DFT results

Within RPBE, the Fe-Al compound Fe3Al (Fm-3m, no. 225) is found to have an average volume per atom of 12.3 Å^3/atom.